Computed values

Calculations on Mn4P6ON12 [I-43m] with r²SCAN yield a Bader volume averaged over Mn sites of 13.0 Å^3, a Bader volume averaged over P sites of 3.3 Å^3, a Bader volume averaged over O sites of 17.3 Å^3 and a Bader volume averaged over N sites of 15.1 Å^3. Calculations on Cu2CsGeF8 [C2/m] with HSE yield a calculated Eg^dir of 0.56 eV.